DFT results

Q: What does DFT-HSE06 give for trigonal Ta<sub>5</sub>NbS<sub>6</sub> (space group P-31m)?
A: The bulk modulus is 216 GPa.

Task: estimate the DFT-PBEsol result for orthorhombic HfRhPdCu (space group Pmmm).
Answer: lowest optical phonon at the zone centre (negative if imaginary) 124.1 cm⁻¹, electron-phonon coupling constant λ 0.099 and electrons' mean free path at 300 K 34.04 nm

Task: estimate the SG4 result for tetragonal CaAu<sub>2</sub>GaGe (space group I4mm).
Answer: computed band gap 0.0 eV

Task: estimate the r2SCAN+D3(BJ) result for Cu2Ga4As2Se3S (space group C2).
Answer: formation energy -0.5 eV per atom

Q: What does DFT-r2SCAN give for tetragonal CsNaHgTe<sub>2</sub> (space group I-4m2)?
A: The formation energy is -0.9 eV per atom.

Task: estimate the r2SCAN+rVV10 result for monoclinic ordered Sn<sub>0.75</sub>Ge<sub>0.25</sub>Te (space group Pm).
Answer: density 6.233 g/cm³, mean distance to the nearest neighbour 2.882 Å, lattice constant a 4.772 Å, lattice constant b 4.338 Å, lattice constant c 12.09 Å and β of the conventional cell 90.33 °

Task: estimate the DFT-PBEsol result for orthorhombic V<sub>5</sub>Si (space group Cmmm) (P = 4.5 GPa) (remark: without LO-TO splitting).
Answer: highest zone-center phonon frequency 408 cm⁻¹

Q: What does SevenNet-0 (machine-learned potential) give for cubic ordered Mg<sub>0.75</sub>Cd<sub>0.25</sub>O (space group P-43m)?
A: The volume is 13 Å³ per atom.

Q: What does DFT (LDA) give for rhombohedral HgPb<sub>3</sub>STe<sub>3</sub> (space group R3m)?
A: The hole mass (harmonic mean over directions) is 0.235 m_e.

Q: What does r2SCAN+rVV10 give for tetragonal SrCa<sub>2</sub>LaRh (space group P4/mmm) (in the SrCa<sub>2</sub>LaNi lattice)?
A: The density of states within about 0.2 eV of the Fermi level is 0.809 states/eV per atom.

Task: estimate the DFT-HSE06 result for tetragonal Rb<sub>2</sub>TiCl<sub>4</sub>Br<sub>2</sub> (space group I4/mmm) ((001) biaxial strain, ε = +1.6%).
Answer: computed smallest direct gap 3.119 eV

Task: estimate the DFT-r2SCAN result for Ba2TiGeO6 (space group Fm-3m).
Answer: formation energy -2.9 eV per atom

Task: estimate the DFT-HSE06 result for Ba2Ag2AsP (space group P-6m2).
Answer: lowest optical phonon at the zone centre (negative if imaginary) 67.25 cm⁻¹

Q: What does r2SCAN+rVV10 give for VRu3B (space group Pm-3m)?
A: The volume is 13 Å³ per atom.

Q: What does DFT (LDA) give for rhombohedral Cd<sub>3</sub>GeI<sub>8</sub> (space group R-3m) (remark: without LO-TO splitting)?
A: The highest zone-center phonon frequency is 158 cm⁻¹.

Q: What does DFT-PBEsol give for monoclinic MgB<sub>2</sub>SeS<sub>3</sub> (space group Cm)?
A: The volume is 18 Å³ per atom.

Q: What does HSEsol give for cubic Ti<sub>3</sub>SnC (space group Pm-3m)?
A: The computed band gap is 0.0 eV.

Q: What does OFR2 give for Ta2RhSi2 (space group P4/mbm) (remark: doubtful: it includes the strain energy of another functional's geometry)?
A: The formation energy is -0.6 eV per atom.

Q: What does DFT-HSE06 give for rhombohedral ordered In<sub>0.8</sub>Ga<sub>0.2</sub>As<sub>0.2</sub>Sb<sub>0.8</sub> (space group R3m) (P = 6 GPa) (remark: doubtful)?
A: The computed smallest direct gap is 0.245 eV.

Task: estimate the HISS+SOC result for tetragonal Hf<sub>3</sub>RuGa<sub>2</sub> (space group P4/mmm).
Answer: computed band gap 0.0 eV

Q: What does DFT-r2SCAN give for tetragonal SrNiZnAl<sub>2</sub> (space group I4mm) (remark: without LO-TO splitting)?
A: The highest zone-center phonon frequency is 289 cm⁻¹.

Task: estimate the DFT (LDA) result for orthorhombic ordered TiRh<sub>2</sub>Si<sub>0.5</sub>Ge<sub>0.5</sub> (space group Cmmm) ((001) biaxial strain, ε = +1.5%).
Answer: computed band gap 0.0 eV

Task: estimate the MACE-MPA-0 (machine-learned potential) result for orthorhombic ordered Hg<sub>0.25</sub>Cd<sub>0.75</sub>S<sub>0.25</sub>Te<sub>0.75</sub> (space group Amm2).
Answer: formation energy -0.4 eV per atom

Q: What does rSCAN give for hexagonal HfAg<sub>2</sub> (space group P6/mmm)?
A: The formation energy is 0.0 eV per atom.